Relaxed structures from a DFT study of Ti substituting for Al at the coincidence interface of RuAl(110) with Ti-terminated TiN(111)

They can include metastable forms and reference structures, such as a clean host or a free molecule. Learned potentials proposed many of the starting structures, and made any amorphous part.

A periodic cell (Al77N63Ru78Ti85), relaxed in r2SCAN with the first 68 atoms held:
303
Lattice="-2.9827 8.4365 0 -17.8964 -4.2182 0 0.049 0.2962 22.4024" pbc="T T T"
N -12.57 -0.913 18.349
N -15.535 -0.338 18.343
N -14.607 4.693 18.337
N -14.542 -3.151 18.364
N -17.485 -2.55 18.403
N -9.612 -1.518 18.416
N -18.515 0.248 18.357
N -7.617 0.705 18.439
N -10.617 1.309 18.4
N -13.598 1.882 18.378
N -16.556 2.457 18.387
N -19.497 3.048 18.406
N -8.658 3.514 18.415
N -11.647 4.104 18.364
N -3.623 5.074 18.389
N -6.622 5.694 18.447
N -4.571 7.875 18.431
N -4.587 0.071 18.464
N -2.596 2.283 18.455
N -5.631 2.909 18.454
N -9.627 6.313 18.472
Ti -12.896 -2.577 19.523
Ti -15.791 -1.997 19.533
Ti -11.995 2.434 19.497
Ti -0.883 2.808 19.515
Ti -14.958 3.036 19.514
Ti -12.997 5.222 19.54
Ti -4.922 6.165 19.546
Ti -7.98 -0.923 19.558
Ti -10.929 -0.317 19.562
Ti -13.887 0.222 19.587
Ti -2.849 0.608 19.623
Ti -16.855 0.752 19.596
Ti -5.904 1.201 19.615
Ti -8.972 1.828 19.593
Ti -3.946 3.429 19.582
Ti -17.883 3.623 19.553
Ti -7.011 4.033 19.61
Ti -10.038 4.619 19.611
Ti -1.94 5.539 19.564
Ti -7.95 6.827 19.589
Ti -2.895 8.449 19.572
Ru -15.34 4.634 21.64
Ru -18.453 4.808 21.649
Ru -12.335 0.42 21.672
Ru -9.36 0.365 21.673
Ru -15.378 0.53 21.69
Ru -18.414 0.641 21.697
Ru -0.652 0.641 21.748
Ru -12.19 4.625 21.726
Ru -3.452 4.836 21.716
Ru -6.486 0.363 21.788
Ru -9.165 4.659 21.817
Ru -6.302 4.822 21.774
Al -10.859 -1.746 21.929
Al -13.932 -1.593 21.899
Al -17.003 -1.483 21.92
Ru -3.638 0.549 21.852
Al -13.752 2.548 21.922
Al -10.732 2.527 21.921
Al -16.845 2.63 21.941
Al -7.798 2.546 21.99
Al -4.996 2.647 22.024
Al -2.088 2.718 21.974
Al -19.919 2.755 21.967
Al -10.791 6.669 22.092
Al -4.99 6.977 22.1
Al -7.888 6.814 22.215
Al -16.955 -3.949 1.532
Ru -15.448 -1.876 1.529
Ru -12.424 -1.932 1.522
Al -16.935 0.249 1.507
Al -13.909 0.191 1.495
Al -10.909 0.159 1.51
Ru -15.398 2.312 1.54
Al -16.918 4.438 1.491
Al -13.889 4.383 1.505
Al -2.033 4.488 1.542
Ru -9.426 -1.958 1.596
Ru -18.448 -1.838 1.58
Al -7.956 0.178 1.6
Al -2.048 0.271 1.621
Ru -12.385 2.275 1.554
Ru -9.415 2.281 1.599
Ru -6.463 2.315 1.645
Ru -18.426 2.365 1.559
Ru -3.513 2.358 1.632
Al -10.884 4.368 1.598
Al -4.968 4.456 1.621
Ru -3.51 6.603 1.637
Al -5.017 0.222 1.677
Al -7.903 4.408 1.663
Ru -9.441 6.497 1.734
Ru -6.462 6.569 1.739
Al -13.924 -1.899 3.628
Ru -18.422 0.231 3.642
Ru -15.424 0.211 3.61
Ru -12.421 0.198 3.62
Ru -18.407 4.445 3.634
Ru -15.413 4.427 3.621
Al -16.936 -1.885 3.657
Al -10.925 -1.909 3.664
Ru -9.441 0.2 3.673
Ru -6.477 0.209 3.747
Ru -0.514 0.235 3.69
Al -19.895 2.341 3.721
Al -16.917 2.327 3.658
Al -13.919 2.312 3.656
Al -10.925 2.311 3.705
Al -2.011 2.337 3.739
Ru -12.428 4.41 3.662
Ru -9.441 4.419 3.733
Ru -3.489 4.45 3.708
Ru -3.495 0.228 3.752
Al -7.954 2.318 3.761
Al -4.981 2.33 3.779
Ru -6.457 4.437 3.751
Al -10.956 6.528 3.779
Al -7.958 6.543 3.837
Al -4.966 6.555 3.808
Ru -15.424 -1.907 5.736
Al -16.928 0.208 5.702
Al -13.93 0.215 5.683
Al -10.925 0.233 5.73
Al -16.911 4.424 5.731
Al -13.924 4.434 5.745
Ru -18.395 -1.913 5.817
Ru -12.417 -1.89 5.752
Ru -9.464 -1.876 5.838
Al -7.968 0.231 5.829
Al -1.983 0.208 5.834
Ru -18.402 2.31 5.803
Ru -15.431 2.324 5.762
Ru -12.444 2.336 5.777
Ru -9.455 2.35 5.846
Al -19.887 4.418 5.768
Al -10.963 4.448 5.806
Al -1.994 4.418 5.789
Al -4.98 0.221 5.867
Ru -6.473 2.335 5.893
Ru -3.485 2.315 5.879
Al -7.968 4.447 5.852
Al -4.971 4.431 5.851
Ru -6.463 6.546 5.906
Ru -3.471 6.528 5.867
Ru -9.466 6.559 5.898
Ti -13.888 -1.897 7.786
Ru -15.436 0.211 7.778
Ru -12.428 0.278 7.786
Al -13.972 2.346 7.847
Al -16.862 -1.944 7.884
Al -10.939 -1.851 7.918
Ru -18.38 0.155 7.873
Ru -0.458 0.161 7.927
Ru -9.474 0.285 7.911
Al -16.931 2.31 7.893
Al -10.988 2.408 7.915
Ru -18.389 4.392 7.881
Ru -15.412 4.433 7.867
Ru -12.473 4.48 7.915
Ru -3.456 0.199 7.979
Ru -6.479 0.255 7.985
Al -19.867 2.261 7.97
Al -4.971 2.318 8.025
Al -1.951 2.27 7.98
Al -7.996 2.378 8.007
Ru -6.487 4.448 7.969
Ru -3.466 4.389 7.952
Ru -9.497 4.491 7.956
Al -4.951 6.51 8.006
Al -10.977 6.603 8.004
Al -7.975 6.572 8.02
Al -13.945 0.248 9.704
Al -16.858 0.086 9.817
Al -11.031 0.395 9.834
Al -19.755 4.337 9.948
Al -1.92 4.297 9.947
Al -16.841 4.421 9.892
Al -14.035 4.513 9.933
Al -1.848 0.101 9.996
Al -4.921 0.209 10.017
Al -7.994 0.364 9.985
Al -4.995 4.423 9.973
Al -11.104 4.53 9.993
Al -8.08 4.51 9.991
Ru -15.224 -1.917 10.069
Ru -12.354 -1.734 10.146
Ru -15.538 2.239 10.139
Ru -12.669 2.398 10.097
Ru -18.2 -2.021 10.166
Ru -9.491 -1.745 10.243
Ru -18.39 2.222 10.198
Ru -9.639 2.438 10.19
Ru -3.425 6.409 10.218
Ru -6.457 6.524 10.224
Ru -9.5 6.635 10.242
Ru -3.385 2.245 10.267
Ru -6.497 2.419 10.274
Ti -12.951 -2.589 12.309
Ti -16.003 -1.996 12.3
Ti -13.882 0.221 12.326
Ti -11.797 2.436 12.306
Ti -1.045 2.824 12.343
Ti -14.823 3.02 12.305
Ti -17.892 3.623 12.332
Ti -12.864 5.227 12.326
Ti -1.999 5.733 12.35
Ti -4.982 6.303 12.319
Ti -7.95 6.833 12.327
Ti -7.925 -1.064 12.352
Ti -10.874 -0.459 12.362
Ti -3.063 0.614 12.382
Ti -16.912 0.884 12.369
Ti -5.958 1.195 12.392
Ti -8.839 1.832 12.376
Ti -3.954 3.431 12.361
Ti -6.879 4.018 12.4
Ti -9.842 4.621 12.417
Ti -3.057 8.464 12.403
N -12.209 0.741 13.445
N -11.238 -2.088 13.478
N -14.267 -1.454 13.455
N -17.263 -0.824 13.485
N -9.241 0.135 13.501
N -1.37 1.168 13.513
N -15.213 1.357 13.467
N -18.213 1.978 13.525
N -13.178 3.539 13.5
N -2.34 4.007 13.509
N -16.206 4.142 13.463
N -5.281 4.597 13.527
N -19.241 4.769 13.465
N -8.238 5.173 13.536
N -11.218 5.746 13.516
N -6.284 -0.47 13.566
N -4.312 1.769 13.551
N -7.23 2.362 13.577
N -10.189 2.951 13.55
N -3.322 6.806 13.558
N -6.302 7.392 13.572
Ti -14.587 -3.139 14.646
Ti -17.565 -2.523 14.69
Ti -9.573 -1.547 14.702
Ti -12.572 -0.933 14.677
Ti -15.571 -0.324 14.671
Ti -18.567 0.299 14.702
Ti -7.613 0.676 14.744
Ti -10.568 1.275 14.693
Ti -13.54 1.86 14.656
Ti -2.644 2.296 14.722
Ti -16.533 2.489 14.678
Ti -19.524 3.112 14.708
Ti -11.564 4.092 14.725
Ti -14.565 4.697 14.676
Ti -3.64 5.132 14.717
Ti -6.615 5.71 14.725
Ti -9.576 6.296 14.732
Ti -4.632 7.93 14.748
Ti -4.641 0.084 14.771
Ti -5.606 2.893 14.759
Ti -8.571 3.498 14.765
N -12.906 -2.607 15.909
N -15.883 -2.006 15.924
N -10.92 -0.392 15.935
N -13.902 0.206 15.911
N -16.88 0.805 15.928
N -11.911 2.413 15.934
N -14.894 3.011 15.916
N -17.873 3.623 15.933
N -12.908 5.234 15.937
N -7.933 -0.99 15.98
N -2.971 0.623 15.993
N -5.948 1.224 16.007
N -8.927 1.82 15.979
N -0.977 2.821 15.955
N -3.964 3.43 15.983
N -6.943 4.042 15.999
N -9.925 4.641 15.981
N -1.97 5.635 15.957
N -4.957 6.248 15.988
N -7.935 6.849 16.005
N -2.964 8.45 15.96
Ti -14.213 -1.466 17.145
Ti -13.265 3.557 17.149
Ti -11.24 -2.058 17.172
Ti -17.206 -0.876 17.168
Ti -6.281 -0.45 17.241
Ti -9.281 0.164 17.214
Ti -12.26 0.759 17.183
Ti -1.291 1.14 17.229
Ti -15.221 1.345 17.19
Ti -18.197 1.921 17.198
Ti -7.27 2.356 17.241
Ti -10.272 2.962 17.19
Ti -2.313 3.941 17.208
Ti -16.231 4.161 17.156
Ti -5.304 4.564 17.237
Ti -19.194 4.758 17.194
Ti -11.268 5.78 17.224
Ti -3.27 6.754 17.214
Ti -6.265 7.377 17.247
Ti -4.267 1.754 17.272
Ti -8.296 5.193 17.258

A periodic cell (Al77N63Ru78Ti85), relaxed in r2SCAN with the first 68 atoms held:
303
Lattice="-2.9827 8.4365 0 -17.8964 -4.2182 0 0.049 0.2962 22.4024" pbc="T T T"
N -12.57 -0.913 18.349
N -15.535 -0.338 18.343
N -14.607 4.693 18.337
N -14.542 -3.151 18.364
N -17.485 -2.55 18.403
N -9.612 -1.518 18.416
N -18.515 0.248 18.357
N -7.617 0.705 18.439
N -10.617 1.309 18.4
N -13.598 1.882 18.378
N -16.556 2.457 18.387
N -19.497 3.048 18.406
N -8.658 3.514 18.415
N -11.647 4.104 18.364
N -3.623 5.074 18.389
N -6.622 5.694 18.447
N -4.571 7.875 18.431
N -4.587 0.071 18.464
N -2.596 2.283 18.455
N -5.631 2.909 18.454
N -9.627 6.313 18.472
Ti -12.896 -2.577 19.523
Ti -15.791 -1.997 19.533
Ti -11.995 2.434 19.497
Ti -0.883 2.808 19.515
Ti -14.958 3.036 19.514
Ti -12.997 5.222 19.54
Ti -4.922 6.165 19.546
Ti -7.98 -0.923 19.558
Ti -10.929 -0.317 19.562
Ti -13.887 0.222 19.587
Ti -2.849 0.608 19.623
Ti -16.855 0.752 19.596
Ti -5.904 1.201 19.615
Ti -8.972 1.828 19.593
Ti -3.946 3.429 19.582
Ti -17.883 3.623 19.553
Ti -7.011 4.033 19.61
Ti -10.038 4.619 19.611
Ti -1.94 5.539 19.564
Ti -7.95 6.827 19.589
Ti -2.895 8.449 19.572
Ru -15.34 4.634 21.64
Ru -18.453 4.808 21.649
Ru -12.335 0.42 21.672
Ru -9.36 0.365 21.673
Ru -15.378 0.53 21.69
Ru -18.414 0.641 21.697
Ru -0.652 0.641 21.748
Ru -12.19 4.625 21.726
Ru -3.452 4.836 21.716
Ru -6.486 0.363 21.788
Ru -9.165 4.659 21.817
Ru -6.302 4.822 21.774
Al -10.859 -1.746 21.929
Al -13.932 -1.593 21.899
Al -17.003 -1.483 21.92
Ru -3.638 0.549 21.852
Al -13.752 2.548 21.922
Al -10.732 2.527 21.921
Al -16.845 2.63 21.941
Al -7.798 2.546 21.99
Al -4.996 2.647 22.024
Al -2.088 2.718 21.974
Al -19.919 2.755 21.967
Al -10.791 6.669 22.092
Al -4.99 6.977 22.1
Al -7.888 6.814 22.215
Al -16.954 -3.951 1.533
Ru -15.448 -1.879 1.533
Ru -12.425 -1.935 1.525
Al -16.935 0.247 1.506
Al -13.912 0.188 1.487
Al -10.908 0.157 1.505
Ru -15.399 2.309 1.541
Al -16.918 4.435 1.488
Al -13.889 4.381 1.503
Al -2.031 4.485 1.542
Ru -9.429 -1.962 1.6
Ru -18.443 -1.839 1.586
Al -7.957 0.176 1.599
Al -2.044 0.271 1.62
Ru -12.386 2.272 1.554
Ru -9.415 2.279 1.597
Ru -6.463 2.313 1.643
Ru -18.426 2.363 1.56
Ru -3.51 2.357 1.632
Al -10.885 4.367 1.597
Al -4.968 4.454 1.622
Ru -3.508 6.601 1.638
Al -5.016 0.22 1.673
Al -7.903 4.406 1.662
Ru -9.441 6.494 1.732
Ru -6.46 6.568 1.738
Al -13.925 -1.904 3.643
Ru -18.419 0.226 3.644
Ru -15.423 0.21 3.606
Ru -12.425 0.195 3.605
Ru -18.404 4.44 3.632
Ru -15.414 4.419 3.617
Al -16.92 -1.889 3.679
Al -10.939 -1.913 3.68
Ru -9.445 0.195 3.666
Ru -6.474 0.207 3.739
Ru -3.489 0.227 3.746
Ru -0.51 0.233 3.693
Al -19.893 2.338 3.722
Al -16.917 2.323 3.659
Al -13.919 2.309 3.657
Al -10.926 2.308 3.703
Al -2.008 2.334 3.74
Ru -12.43 4.407 3.662
Ru -9.442 4.416 3.731
Ru -3.486 4.448 3.707
Al -7.953 2.315 3.759
Al -4.979 2.329 3.777
Ru -6.456 4.435 3.75
Al -10.955 6.526 3.777
Al -7.956 6.54 3.834
Al -4.964 6.552 3.809
Al -16.921 0.197 5.704
Al -13.927 0.211 5.676
Al -10.947 0.224 5.71
Al -16.907 4.422 5.732
Al -13.932 4.436 5.749
Ru -18.393 -1.919 5.82
Ru -15.409 -1.911 5.76
Ru -12.429 -1.894 5.762
Ru -9.461 -1.877 5.835
Al -7.966 0.227 5.806
Al -4.966 0.218 5.848
Al -1.986 0.203 5.836
Ru -18.398 2.303 5.803
Ru -15.43 2.315 5.759
Ru -12.446 2.336 5.776
Ru -9.458 2.343 5.844
Al -19.876 4.418 5.772
Al -10.962 4.443 5.804
Al -4.967 4.427 5.849
Al -1.99 4.413 5.79
Ru -6.472 2.329 5.894
Ru -3.479 2.312 5.877
Al -7.97 4.446 5.852
Ru -6.463 6.541 5.904
Ru -3.465 6.526 5.867
Ru -9.467 6.559 5.897
Al -13.883 -1.905 7.835
Ru -15.424 0.181 7.773
Ru -12.437 0.256 7.778
Al -13.983 2.341 7.847
Al -16.857 -1.957 7.89
Al -10.951 -1.869 7.901
Ru -18.377 0.148 7.876
Ru -0.461 0.155 7.926
Ru -9.481 0.281 7.883
Al -16.918 2.294 7.891
Al -11.005 2.393 7.91
Ru -18.374 4.394 7.879
Ru -15.425 4.434 7.865
Ru -12.477 4.47 7.913
Ru -3.469 0.192 7.985
Ru -6.478 0.254 7.973
Al -19.852 2.267 7.97
Al -4.958 2.324 8.017
Al -1.953 2.263 7.98
Al -8.001 2.396 7.986
Ru -6.479 4.446 7.968
Ru -3.457 4.393 7.951
Ru -9.503 4.481 7.959
Al -4.951 6.509 8.005
Al -10.982 6.581 7.989
Al -7.976 6.556 8.019
Al -13.944 0.23 9.697
Al -16.845 0.063 9.819
Al -11.033 0.384 9.823
Ti -7.991 0.333 9.937
Al -19.746 4.328 9.941
Al -1.92 4.29 9.949
Al -16.839 4.396 9.891
Al -14.045 4.487 9.926
Al -1.853 0.093 9.995
Al -4.931 0.196 10.032
Al -4.982 4.424 9.973
Al -11.114 4.517 9.996
Al -8.073 4.493 9.988
Ru -15.209 -1.942 10.063
Ru -12.358 -1.753 10.123
Ru -15.534 2.219 10.141
Ru -12.667 2.383 10.095
Ru -18.205 -2.033 10.167
Ru -9.503 -1.772 10.208
Ru -18.383 2.207 10.2
Ru -9.638 2.435 10.176
Ru -6.499 2.417 10.247
Ru -3.42 6.409 10.216
Ru -6.46 6.513 10.225
Ru -9.506 6.604 10.229
Ru -3.393 2.239 10.267
Ti -12.949 -2.583 12.297
Ti -16.006 -1.989 12.291
Ti -13.887 0.228 12.322
Ti -11.795 2.434 12.304
Ti -1.043 2.826 12.344
Ti -14.827 3.02 12.305
Ti -17.892 3.628 12.332
Ti -12.862 5.222 12.33
Ti -2.001 5.736 12.35
Ti -4.984 6.305 12.319
Ti -7.951 6.833 12.335
Ti -7.916 -1.062 12.385
Ti -10.86 -0.457 12.351
Ti -3.063 0.617 12.382
Ti -16.916 0.893 12.368
Ti -5.963 1.201 12.39
Ti -8.843 1.833 12.389
Ti -3.955 3.432 12.365
Ti -6.881 4.025 12.404
Ti -9.844 4.622 12.42
Ti -3.059 8.466 12.399
N -14.266 -1.451 13.449
N -12.208 0.739 13.44
N -11.237 -2.085 13.474
N -17.266 -0.819 13.484
N -9.237 0.137 13.507
N -1.37 1.17 13.512
N -15.213 1.36 13.468
N -18.215 1.982 13.526
N -13.179 3.537 13.498
N -2.34 4.009 13.508
N -16.206 4.147 13.459
N -5.281 4.599 13.528
N -19.242 4.773 13.46
N -8.239 5.174 13.539
N -11.22 5.746 13.517
N -6.284 -0.467 13.568
N -4.311 1.769 13.553
N -7.231 2.362 13.576
N -10.189 2.952 13.554
N -3.323 6.808 13.558
N -6.303 7.394 13.573
Ti -14.586 -3.134 14.642
Ti -17.564 -2.52 14.687
Ti -9.576 -1.546 14.705
Ti -12.572 -0.931 14.671
Ti -15.572 -0.322 14.668
Ti -18.568 0.302 14.702
Ti -10.569 1.274 14.694
Ti -13.541 1.863 14.655
Ti -2.643 2.298 14.723
Ti -16.533 2.491 14.677
Ti -19.525 3.115 14.707
Ti -11.563 4.096 14.726
Ti -14.568 4.699 14.673
Ti -3.64 5.134 14.716
Ti -6.614 5.711 14.727
Ti -9.575 6.291 14.738
Ti -4.632 7.932 14.748
Ti -4.643 0.086 14.77
Ti -7.613 0.677 14.753
Ti -5.606 2.894 14.76
Ti -8.569 3.501 14.768
N -12.906 -2.606 15.907
N -15.883 -2.004 15.921
N -10.921 -0.391 15.935
N -13.901 0.206 15.909
N -16.88 0.807 15.927
N -11.912 2.412 15.934
N -14.894 3.013 15.915
N -17.874 3.625 15.931
N -12.91 5.233 15.937
N -7.933 -0.99 15.985
N -2.971 0.624 15.993
N -5.947 1.226 16.009
N -8.929 1.822 15.981
N -0.976 2.823 15.955
N -3.963 3.431 15.983
N -6.942 4.043 16.001
N -9.926 4.64 15.985
N -1.97 5.637 15.957
N -4.957 6.25 15.988
N -7.934 6.85 16.007
N -2.964 8.452 15.96
Ti -14.213 -1.466 17.144
Ti -13.266 3.556 17.15
Ti -11.241 -2.057 17.171
Ti -17.206 -0.876 17.168
Ti -6.281 -0.45 17.243
Ti -9.281 0.164 17.217
Ti -12.261 0.758 17.183
Ti -1.29 1.14 17.229
Ti -15.221 1.345 17.189
Ti -18.197 1.922 17.198
Ti -7.27 2.356 17.242
Ti -10.272 2.962 17.191
Ti -2.312 3.941 17.208
Ti -16.231 4.162 17.155
Ti -5.304 4.565 17.237
Ti -19.194 4.759 17.193
Ti -11.268 5.781 17.226
Ti -3.27 6.755 17.213
Ti -6.265 7.378 17.247
Ti -4.267 1.754 17.272
Ti -8.296 5.193 17.259

A periodic cell (Al77N63Ru78Ti85), relaxed in r2SCAN with the first 68 atoms held:
303
Lattice="-2.9827 8.4365 0 -17.8964 -4.2182 0 0.049 0.2962 22.4024" pbc="T T T"
N -12.57 -0.913 18.349
N -15.535 -0.338 18.343
N -14.607 4.693 18.337
N -14.542 -3.151 18.364
N -17.485 -2.55 18.403
N -9.612 -1.518 18.416
N -18.515 0.248 18.357
N -7.617 0.705 18.439
N -10.617 1.309 18.4
N -13.598 1.882 18.378
N -16.556 2.457 18.387
N -19.497 3.048 18.406
N -8.658 3.514 18.415
N -11.647 4.104 18.364
N -3.623 5.074 18.389
N -6.622 5.694 18.447
N -4.571 7.875 18.431
N -4.587 0.071 18.464
N -2.596 2.283 18.455
N -5.631 2.909 18.454
N -9.627 6.313 18.472
Ti -12.896 -2.577 19.523
Ti -15.791 -1.997 19.533
Ti -11.995 2.434 19.497
Ti -0.883 2.808 19.515
Ti -14.958 3.036 19.514
Ti -12.997 5.222 19.54
Ti -4.922 6.165 19.546
Ti -7.98 -0.923 19.558
Ti -10.929 -0.317 19.562
Ti -13.887 0.222 19.587
Ti -2.849 0.608 19.623
Ti -16.855 0.752 19.596
Ti -5.904 1.201 19.615
Ti -8.972 1.828 19.593
Ti -3.946 3.429 19.582
Ti -17.883 3.623 19.553
Ti -7.011 4.033 19.61
Ti -10.038 4.619 19.611
Ti -1.94 5.539 19.564
Ti -7.95 6.827 19.589
Ti -2.895 8.449 19.572
Ru -15.34 4.634 21.64
Ru -18.453 4.808 21.649
Ru -12.335 0.42 21.672
Ru -9.36 0.365 21.673
Ru -15.378 0.53 21.69
Ru -18.414 0.641 21.697
Ru -0.652 0.641 21.748
Ru -12.19 4.625 21.726
Ru -3.452 4.836 21.716
Ru -6.486 0.363 21.788
Ru -9.165 4.659 21.817
Ru -6.302 4.822 21.774
Al -10.859 -1.746 21.929
Al -13.932 -1.593 21.899
Al -17.003 -1.483 21.92
Ru -3.638 0.549 21.852
Al -13.752 2.548 21.922
Al -10.732 2.527 21.921
Al -16.845 2.63 21.941
Al -7.798 2.546 21.99
Al -4.996 2.647 22.024
Al -2.088 2.718 21.974
Al -19.919 2.755 21.967
Al -10.791 6.669 22.092
Al -4.99 6.977 22.1
Al -7.888 6.814 22.215
Al -16.951 -3.953 1.536
Ru -15.445 -1.88 1.533
Ru -12.422 -1.936 1.525
Al -16.932 0.245 1.506
Al -13.905 0.186 1.491
Al -10.906 0.156 1.508
Ru -15.393 2.308 1.535
Al -16.916 4.434 1.489
Al -13.886 4.38 1.503
Al -2.03 4.483 1.545
Ru -9.427 -1.962 1.601
Ru -18.442 -1.842 1.586
Al -7.955 0.174 1.6
Al -2.043 0.268 1.625
Ru -12.382 2.272 1.555
Ru -9.413 2.278 1.599
Ru -6.461 2.312 1.645
Ru -18.423 2.361 1.556
Ru -3.509 2.355 1.632
Al -10.883 4.365 1.598
Al -4.965 4.453 1.622
Ru -3.507 6.6 1.635
Al -5.015 0.219 1.677
Al -7.902 4.404 1.661
Ru -9.44 6.493 1.734
Ru -6.463 6.566 1.733
Al -13.919 -1.906 3.644
Ru -18.414 0.225 3.646
Ru -15.416 0.205 3.603
Ru -12.415 0.194 3.613
Al -16.898 2.321 3.64
Ru -18.4 4.435 3.637
Ru -15.407 4.419 3.617
Al -16.917 -1.892 3.679
Al -10.932 -1.914 3.681
Ru -9.439 0.193 3.672
Ru -6.473 0.204 3.746
Ru -0.506 0.227 3.698
Al -19.889 2.336 3.709
Al -13.913 2.305 3.656
Al -10.921 2.305 3.705
Al -2.004 2.33 3.74
Ru -12.426 4.405 3.664
Ru -9.438 4.414 3.733
Ru -6.455 4.431 3.749
Ru -3.484 4.447 3.712
Ru -3.492 0.225 3.752
Al -7.95 2.313 3.761
Al -4.976 2.327 3.78
Al -10.951 6.524 3.779
Al -7.953 6.539 3.837
Al -4.978 6.551 3.787
Al -16.906 0.186 5.7
Al -13.925 0.205 5.676
Al -10.924 0.222 5.729
Al -16.892 4.421 5.732
Al -13.927 4.431 5.749
Ru -18.387 -1.923 5.824
Ru -15.401 -1.923 5.76
Ru -12.417 -1.895 5.763
Ru -9.456 -1.884 5.836
Al -7.962 0.225 5.826
Al -1.983 0.207 5.837
Ru -18.377 2.298 5.782
Ru -15.424 2.311 5.758
Ru -12.438 2.331 5.777
Ru -9.451 2.342 5.846
Al -19.872 4.405 5.784
Al -10.956 4.441 5.803
Al -4.975 4.42 5.848
Al -1.985 4.412 5.793
Ru -3.482 6.52 5.84
Al -4.975 0.217 5.869
Ru -6.471 2.328 5.892
Ru -3.477 2.314 5.882
Al -7.963 4.441 5.854
Ru -6.457 6.54 5.908
Ru -9.463 6.553 5.897
Al -13.867 -1.9 7.835
Ru -15.417 0.176 7.777
Ru -12.432 0.255 7.775
Al -13.975 2.339 7.848
Al -16.836 -1.967 7.892
Al -10.937 -1.865 7.908
Ru -18.356 0.129 7.876
Ru -0.461 0.167 7.94
Ru -9.466 0.274 7.906
Ti -19.863 2.256 7.909
Al -16.907 2.289 7.887
Al -10.993 2.383 7.911
Ru -18.352 4.398 7.887
Ru -15.415 4.433 7.868
Ru -12.463 4.468 7.909
Ru -6.479 0.241 7.987
Ru -3.452 0.192 7.982
Al -4.979 2.299 8.025
Al -1.954 2.269 7.985
Al -7.99 2.37 8.007
Ru -6.48 4.443 7.972
Ru -3.472 4.373 7.956
Ru -9.495 4.476 7.954
Al -4.945 6.508 8.008
Al -10.975 6.589 8.002
Al -7.974 6.561 8.023
Al -13.933 0.223 9.698
Al -16.826 0.057 9.828
Al -11.033 0.373 9.819
Al -1.909 4.302 9.946
Al -16.819 4.391 9.903
Al -14.024 4.493 9.92
Al -1.856 0.1 10.006
Al -4.917 0.205 10.02
Al -7.993 0.357 9.985
Al -19.734 4.319 9.954
Al -4.997 4.421 9.982
Al -11.1 4.517 9.992
Al -8.08 4.499 9.99
Ru -15.198 -1.951 10.065
Ru -12.352 -1.761 10.127
Ru -15.522 2.214 10.141
Ru -12.661 2.38 10.094
Ru -18.192 -2.032 10.166
Ru -9.486 -1.756 10.239
Ru -18.354 2.203 10.199
Ru -9.641 2.421 10.185
Ru -3.429 6.413 10.227
Ru -6.456 6.518 10.23
Ru -9.498 6.627 10.244
Ru -3.382 2.25 10.265
Ru -6.495 2.411 10.275
Ti -12.956 -2.577 12.303
Ti -16.012 -1.988 12.29
Ti -13.892 0.232 12.324
Ti -11.799 2.438 12.304
Ti -1.048 2.825 12.34
Ti -14.828 3.026 12.304
Ti -17.898 3.638 12.342
Ti -12.868 5.23 12.32
Ti -4.988 6.301 12.331
Ti -7.952 6.833 12.329
Ti -7.926 -1.065 12.352
Ti -10.878 -0.455 12.357
Ti -3.067 0.614 12.388
Ti -16.918 0.889 12.373
Ti -5.958 1.195 12.393
Ti -8.84 1.832 12.374
Ti -3.956 3.432 12.362
Ti -6.881 4.019 12.402
Ti -9.843 4.622 12.416
Ti -2.001 5.737 12.351
Ti -3.066 8.465 12.404
N -12.213 0.744 13.442
N -16.264 -3.66 13.463
N -11.239 -2.084 13.476
N -14.272 -1.447 13.452
N -17.27 -0.818 13.487
N -9.243 0.136 13.498
N -1.373 1.17 13.515
N -15.217 1.364 13.468
N -18.216 1.984 13.525
N -10.19 2.952 13.549
N -13.181 3.542 13.496
N -2.341 4.009 13.509
N -16.208 4.15 13.46
N -5.283 4.597 13.531
N -8.24 5.173 13.538
N -11.221 5.746 13.514
N -6.286 -0.47 13.566
N -4.314 1.77 13.553
N -7.231 2.362 13.578
N -3.324 6.807 13.562
N -6.304 7.392 13.576
Ti -14.589 -3.133 14.645
Ti -17.566 -2.519 14.687
Ti -9.575 -1.544 14.7
Ti -12.575 -0.929 14.674
Ti -15.574 -0.32 14.669
Ti -18.57 0.303 14.703
Ti -7.615 0.676 14.743
Ti -10.57 1.276 14.69
Ti -13.543 1.864 14.655
Ti -2.645 2.297 14.722
Ti -16.536 2.494 14.677
Ti -19.528 3.115 14.71
Ti -11.567 4.094 14.724
Ti -14.57 4.701 14.672
Ti -3.642 5.134 14.72
Ti -6.619 5.71 14.729
Ti -9.579 6.296 14.732
Ti -4.643 0.083 14.773
Ti -5.607 2.893 14.76
Ti -8.573 3.498 14.766
Ti -4.633 7.931 14.751
N -12.907 -2.604 15.908
N -15.885 -2.003 15.923
N -10.922 -0.39 15.934
N -13.903 0.208 15.909
N -16.881 0.808 15.928
N -11.913 2.414 15.934
N -14.895 3.015 15.915
N -17.875 3.627 15.932
N -12.91 5.235 15.936
N -7.934 -0.99 15.98
N -2.973 0.624 15.994
N -5.95 1.225 16.008
N -8.929 1.82 15.978
N -0.978 2.824 15.956
N -3.965 3.43 15.984
N -6.944 4.041 16
N -9.927 4.641 15.981
N -1.972 5.637 15.958
N -4.958 6.249 15.989
N -7.937 6.848 16.007
N -2.965 8.453 15.962
Ti -14.214 -1.465 17.144
Ti -13.266 3.557 17.149
Ti -11.241 -2.057 17.171
Ti -17.206 -0.875 17.168
Ti -6.282 -0.45 17.241
Ti -9.281 0.164 17.214
Ti -12.261 0.759 17.183
Ti -1.291 1.141 17.229
Ti -15.222 1.345 17.189
Ti -18.197 1.922 17.198
Ti -7.271 2.356 17.242
Ti -10.273 2.962 17.19
Ti -2.313 3.941 17.208
Ti -16.231 4.163 17.155
Ti -5.304 4.565 17.238
Ti -19.194 4.759 17.194
Ti -11.269 5.78 17.224
Ti -3.27 6.755 17.214
Ti -6.265 7.378 17.247
Ti -4.268 1.754 17.272
Ti -8.297 5.193 17.259
